First-principles data

Formula	System	Functional	Remark	Binding energy to the surface (negative if bound) [eV]
CH₃ adsorbed on silicon (100)-(2×1) terminated with one H per dimer atom	not dissociated, surface concentration 0.85E14 cm-2	r2SCAN+rVV10	not checked against measurements; at best metastable, as a reacted form is lower in r2SCAN+rVV10; a bond of the surface opens	-1.03
adsorbed HfF₄ on β-Si₃N₄(0001) terminated with 6.0 F plus 6.0 NH per nm²	not dissociated, surface concentration 0.67E14 cm-2	ωB97M-V//r2SCAN+rVV10	not checked against measurements	-0.74
H₂Se on the bare rhodium (111) surface	not dissociated, surface concentration 1.01E14 cm-2	vdW-DF2	the same calculation in r2SCAN+rVV10 missed its lab check; at best metastable, as a reacted form is lower in r2SCAN+rVV10	-0.75
InMe3 adsorbed on Ir(111), with a quarter layer of O in fcc hollows (2×2)	coverage 0.98 per nm², intact	rev-vdW-DF2	not checked against measurements; at best metastable, as a reacted form is lower in r2SCAN+rVV10	-0.95